Task: estimate the DFT-PBEsol result for AlGaV2O8 [Cm].
Answer: total (electronic + ionic) dielectric constant 31.1

Q: What does GFN1-xTB (tight binding) give for Sn2Si7C [R3m] (-1.5% biaxial strain in the (0001) plane)?
A: The E_strain is 5.108 meV per atom and the average in-plane stress (tensile positive) is -2.334 GPa.

Q: What does DFT-r2SCAN give for Ge6STe5 [C2/m] (remark: doubtful: the gap is so narrow that the bands may be crossed or inverted)?
A: The calculated minimum direct energy gap is 0.123 eV.

Task: estimate the DFT-PBEsol result for L12 Ni3In (-1% uniaxial strain along [110]) (remark: without LO-TO splitting).
Answer: highest-frequency Γ mode without LO–TO splitting 263 cm-1

In the lab, Ag2CO3 (P21/m) shows a formation enthalpy of -505.8 kJ/mol (298 K).
Task: estimate the DFT (LDA) result for monoclinic Ag2CO3 (remark: doubtful: it includes the strain energy of another functional's geometry).
Answer: formation enthalpy -0.94 eV per atom

Task: estimate the WC result for Sc2S [P-3m1] (+1.2% uniaxial strain along [1-100]).
Answer: N(E) within ~0.2 eV of EF 1.051 states/eV per atom, mean Fermi velocity ⟨vF⟩ 2.151 10⁵ m/s, E_strain 1.091 meV per atom and uniaxial stress σ (positive in tension) 1.272 GPa

Task: estimate the MS0 result for InGaAl4P6 [P3m1] (-2% biaxial strain in the (0001) plane).
Answer: volume 20.7 A^3/atom

Task: estimate the PET-MAD-S 1.6 (machine-learned potential) result for Cd2Zn2SeTe3 [Cm].
Answer: lowest zone-center optical phonon frequency (negative if imaginary) 34.25 cm-1

Task: estimate the DFT-HSE06 result for MgSc3Mn2 [P4/mmm] (on the lattice of MgSc3Ru2) (remark: doubtful; without LO-TO splitting).
Answer: highest-frequency Γ mode without LO–TO splitting 302 cm-1

Task: estimate the DFT-PBEsol result for In2AlGaNAs3 [Cm].
Answer: lowest zone-center optical phonon frequency (negative if imaginary) 64.14 cm-1

Task: estimate the DFT-r2SCAN result for Pd2Ga2Ge [P-3m1].
Answer: formation enthalpy -0.39 eV per atom

Task: estimate the WC result for Hf3Co3Ni3In2Ga [Imm2].
Answer: N(E) within ~0.4 eV of EF 0.835 states/eV per atom, spin polarization P close to the Fermi level -3.59 % and maximum atom-resolved spin moment 0.262 μ_B

Task: estimate the DFT-r2SCAN result for In2Ga5N6Sb [R3m] (remark: without LO-TO splitting).
Answer: highest-frequency Γ mode without LO–TO splitting 744 cm-1

Task: estimate the DFT-PBEsol result for Al3Ga2Sb2As3 [Cm] (+1% biaxial strain in the (001) plane, other dimensions held) (remark: without LO-TO splitting).
Answer: highest-frequency Γ mode without LO–TO splitting 341 cm-1

Task: estimate the DFT-r2SCAN result for AgAuGa2Se4 [I-4].
Answer: lattice parameter a 5.960 Å, cell parameter along the c axis 11.12 Å, crystal density 6.394 g/cm3 and nearest-neighbor distance averaged over all atoms 2.477 Å

Task: estimate the HLE16 result for SrKTlO2 [C2/m] (remark: doubtful).
Answer: conduction-band effective mass 1.02 m_0